Calculated properties

Cl_O defect in a-In-Ga-Zn-O with a cation ratio of In:Ga:Zn = 5:1:6, at an O site originally bonded to Ga at 1.82 Å, In at 2.13 Å, In at 2.19 Å | DD-PBE0 (remark: a learned potential made the glass; not checked against measurements; one site in one model; the ion has left its site, so it's more like an interstitial near a neutral vacancy; includes a lasting rearrangement of the glass) | (+1/-1) level's depth below the conduction band minimum: -0.91 eV
extra H atom placed interstitially in amorphous In-Ga-Sn-Zn oxide with In:Ga:Sn:Zn = 2:1:1:2, mean over sites | HSE06 (relaxed in HSE06) (remark: a learned potential made the glass; not checked against measurements; the RPA puts such levels lower in energy) | (+1/-1) transition level below the conduction band minimum (only hydride configurations counted for charge -1): -1.05 eV
self-trapped holes (a peroxide at charge +2) in amorphous In-Ga-Zn oxide (In:Ga:Zn = 2:3:1), on atoms within a few Å of an O site at the top of the valence band, originally bonded to Ga at 1.86 Å, Zn at 1.88 Å, In at 2.06 Å | HSE06 (relaxed in HSE06) (remark: a learned potential made the glass; not checked against measurements, and a related check on crystals missed; one site in one model; a lower form of another sort isn't counted) | (+2/+1) level's depth below the conduction band minimum: 1.31 eV | (+2/+1) level relative to the valence band maximum: 1.34 eV
O$_{2}$ as a molecular interstitial in an amorphous oxide with cation composition Ga:Zn = 5:1, at a site beside a void where it rests at charge 0 as a triplet O2 molecule, with O bonded to no metal, and O bonded to no metal | HISS (remark: a learned potential made the glass; not checked against measurements, and a related check on crystals missed; one site in one model) | (0/-2) level's depth below the conduction band minimum: 1.62 eV | (0/-1) level's depth below the conduction band minimum: 1.95 eV | (-1/-2) level's depth below the conduction band minimum: 1.29 eV
Y on B's site in free-standing monolayer h-BN | r²SCAN+rVV10 with spin–orbit coupling (remark: the electrons may not be bound; the conduction band edge is a weakly bound state; such values missed their lab check) | (0/-1) level's depth below the conduction band minimum: 1.01 eV
(O$_{2}$)_i in amorphous In–Ga–Zn–O (In:Ga:Zn = 3:1:1), mean over sites beside voids | HSE06 (remark: a learned potential made the glass; not checked against measurements, and a related check on crystals missed) | (-1/-2) level's depth below the conduction band minimum: 0.10 eV
V_O filled by one H in amorphous In-Ge-O, In:Ge = 5:1, mean over sites | HISS (remark: a learned potential made the glass; not checked against measurements; some of its traps are shallow in r2SCAN, and may ionise in a larger cell) | (+1/-1) level's depth below the conduction band minimum: -0.55 eV | trap depth below E$_{C}$ of the (+1/-1) level, after any downhill migration hop in each charge state: -0.70 eV
interstitial O in amorphous In-Ga-Zn oxide (In:Ga:Zn = 2:1:2), at a site where it rests at charge 0 as a peroxide ion, with O bonded to Zn at 1.99 Å, Zn at 2.05 Å, and O bonded to Ga at 2.10 Å, In at 2.24 Å, Zn at 2.25 Å | HSE06 (remark: a learned potential made the glass; not checked against measurements, and a related check on crystals missed; the RPA puts such levels lower in energy; one site in one model) | (0/-2) level's depth below the conduction band minimum: 0.84 eV
oxygen interstitial (O_i) in amorphous In-Zn oxide with In:Zn = 5:1, at a site where it rests at charge 0 as a peroxide ion, with O bonded to Zn at 1.95 Å, In at 2.36 Å, and O bonded to Zn at 2.12 Å, In at 2.15 Å | DD-PBE0 (remark: a learned potential made the glass; not checked against measurements, and a related check on crystals missed; a single hole may be bound too weakly; one site in one model; includes a lasting rearrangement of the glass) | (0/-1) level's depth below the conduction band minimum: 0.17 eV | (0/-1) level relative to the valence band maximum: 2.37 eV
interstitial H in amorphous In-Hf oxide (In:Hf = 5:1), 155-atom sample no. 5 | r2SCAN (remark: a learned potential made the glass; not checked against measurements; the RPA puts such levels lower in energy) | E$_{c}$ − E(+1/-1) between the ground-state sites of the two charge states (q = -1: hydride only): -0.95 eV | CTL (+1/-1) depth from the CBM, most stable site at each charge: -0.75 eV
O interstitial in 4:1:1 (In:Ga:Zn) amorphous In-Ga-Zn oxide, at a site where it rests at charge 0 as a peroxide ion, with O bonded to In at 2.15 Å, In at 2.37 Å, and O bonded to In at 2.15 Å, In at 2.28 Å, In at 2.38 Å | DD-PBE0 (remark: a learned potential made the glass; not checked against measurements, and a related check on crystals missed; one site in one model; includes a lasting rearrangement of the glass) | (0/-2) level's depth below the conduction band minimum: 1.13 eV | (0/-2) level relative to the valence band maximum: 1.81 eV
interstitial O in amorphous In-Zn oxide (In:Zn = 2:1), at a site where it rests at charge 0 as a peroxide ion, with O bonded to In at 2.16 Å, In at 2.36 Å, In at 2.43 Å, In at 2.57 Å, and O bonded to In at 2.20 Å, In at 2.31 Å | HSE06 (remark: a learned potential made the glass; not checked against measurements, and a related check on crystals missed; a single hole may be bound too weakly; one site in one model; includes a lasting rearrangement of the glass; a lower form of another sort isn't counted) | (0/-1) level's depth below the conduction band minimum: 0.13 eV | (0/-1) level relative to the valence band maximum: 1.76 eV